First-principles data

C10H8O2 in P-1, #2 by r2SCAN+rVV10 => convex hull distance ΔE_hull 319 meV/atom, cohesive energy (E_coh) 5.14 eV atom⁻¹, crystal density 1.56 g/cm3